Computed values

According to Boltzmann equation in r2SCAN, BiMoO₄ [Cmcm, orthorhombic] has a relative coherence contribution to the lattice thermal conductivity at 300 K (BTE, r2SCAN) of 12.66 % and a mean relative spectral width of the phonon modes at 300 K from Boltzmann transport theory at the r²SCAN level of 3.27 %.
At the r2SCAN+rVV10 level, BaRhPb [C2/m] shows a density of 8.71 g/cc, an E_hull (compound itself excluded from the hull) of -8 meV atom⁻¹, a crystal binding energy relative to isolated atoms of 4.25 eV atom⁻¹ and a DOS at the Fermi level of 0.50 per eV per atom.
At the r2SCAN, at 300 K with vibrations level, zircon-type PrVO₄ shows a phonon-corrected volume V at 300 K from the r2SCAN meta-GGA of 14.94 Å³ per atom.
According to Meep, on r2SCAN+rVV10 with the gap of HSE06, Ca8PbBi5 [I-4] has a photomask dense-line image contrast of 93.4 % and a mask-induced best-focus difference between two pitches of 13.3 nm.
At the r²SCAN level, the (010) facet of CuAlTeS [Cc, monoclinic] shows a surface energy σ of 0.41 J/m^2.
At the PBE0, of the electrons alone, at long wavelengths level, stillwellite-type BaBPO₅ shows an optical birefringence of 0.031 and a refractive index (RI) of 1.639.
At the r²SCAN level, the (100) facet of NaP₄N₇ [C2/c, monoclinic] shows a surface energy σ of 1.39 J/m^2.
At the PBEsol, from the optical spectrum level, Ca4InO5 [I4/m] (wavelength: 633, thickness: 10) shows a free-carrier plasma frequency ω_p of 2.17 eV.
At the r²SCAN level, the (331) facet of CaCu₄In [F4̄3m, cubic] shows a surface energy σ of 1.29 J/m^2.
At the r²SCAN level, Co₂ZrAl [Fm3̄m, cubic] shows a formation energy of -0.52 eV atom⁻¹.
At the r²SCAN level, La₂O [P4/mmm, tetragonal] shows a spectral width of the hyperbolic region of 0.00 eV, a chroma of 5, a CIELAB lightness of 87, a colour coordinate a* of -1, a yellowness (b*) of 4 and a smallest eigenvalue of the plasma frequency tensor of 5.40 eV.
At the Boltzmann equation in r2SCAN level, Ca2InPN4 [P21] shows a relative coherence contribution to the lattice thermal conductivity at 300 K (BTE, r2SCAN) of 3.19 %, a r2SCAN Boltzmann-transport lattice thermal conductivity anisotropy (highest/lowest direction) at 300 K of 1.32, a lowest directional κ_L at 300 K (r2SCAN) of 6.22 W/(m K), a mean relative spectral width of the phonon modes at 300 K from Boltzmann transport theory at the r²SCAN level of 1.58 % and an orientation-averaged phonon thermal conductivity at 300 K from r²SCAN Boltzmann transport calculations of 7.11 W/(m K).
At the r²SCAN level, Ta₃Nb₂B₆ [Cmmm, orthorhombic] shows a shear modulus of 224 GPa and a Young's modulus E of 536 GPa.
At the r2SCAN with the gap of HSE06, with independent particles level, RbBa₂Ta₃O₁₀ [P4/mmm, tetragonal] shows a highest principal refractive index n_max (λ → ∞) of 2.01 and an E_0 (Wemple-DiDomenico model) of 9.5 eV.
At the r²SCAN level, the (041) facet of KNdCdTe₃ [Cmcm, orthorhombic] (remark: perhaps lowered by a distortion) shows a surface energy σ of 0.26 J/m^2.
At the r²SCAN level, PrZnGa₃ [I4mm, tetragonal] shows an atomic volume of 19.4 Å³ per atom.
At the G0W0 with spin-orbit coupling level, CaRh₂O₄ [Pnma, orthorhombic] shows a computed energy band gap of 2.28 eV.
At the r2SCAN+U level, Mg₈V₅O₁₆ [Cm, monoclinic] shows a bulk modulus B of 141 GPa.
At the r2SCAN+rVV10, from the Fermi surface level, InSb₂Te₄ [R3̄m, rhombohedral] shows a mean plasma energy ħω_p of 2.86 eV.
According to an index that was given by hand, Ni₂₁Ga₂B₆ [Fm3̄m, cubic] (gap: HSE06) (remark: with an index that was given by hand) has a mask-induced best-focus difference between two pitches of 14.2 nm, a thickness for OD 3 at 193 nm of 57 nm, a photomask dense-line image contrast of 92.6 %, a Re(ñ) of the film at 193 nm of 0.94 and an Im(ñ) of the film at 193 nm of 2.00.
At the r²SCAN level, the (211) facet of B2 SrO shows an IP of 3.61 eV.
At the r2SCAN+rVV10, without spin-orbit coupling, over all directions level, SrLu₂S₄ [Pnma, orthorhombic] shows a conduction-band effective mass of 0.47 m₀.
At the r²SCAN level, ScIn₃S₆ [I4₁/amd, tetragonal] (temperature: 300) shows a relative weight of four-phonon processes in the scattering of heat-conducting phonons at 300 K (r2SCAN Boltzmann transport) of 7.4 % and a Λ at κ_cum/κ_L = 0.5 (r2SCAN phonon BTE, 300 K) of 71.1 nm.
At the r²SCAN level, ZrVO₄ [C2/c, monoclinic] shows a shear modulus of 98 GPa and a Young's modulus E of 259 GPa.